Calculated properties

Within r2SCAN meta-GGA, a (11-20)-oriented surface of Zr₂WVC₄ (zirconium tungsten vanadium carbide) in R3m, rhombohedral (7.9 Å film) is found to have a specific surface energy of 2.81 J/m^2.
Within PET-OMAD-S (machine-learned potential), a (001)-oriented surface of NbWB (niobium tungsten boride) in Cmcm, orthorhombic (7.9 Å film) is found to have a specific surface energy of 3.78 J/m^2.
A (10-10)-oriented surface of Y₆GaSb₂ (yttrium gallium antimonide) in P-62m, hexagonal (7.1 Å film) was studied in DFT (PBEsol), where its specific surface energy equals 1.06 J/m^2.
A (101)-oriented surface of Ag₉Cu intermetallic in P4/m, tetragonal (13.5 Å film) was studied in PET-OMAD-S (machine-learned potential), where its specific surface energy equals 1.29 J/m^2.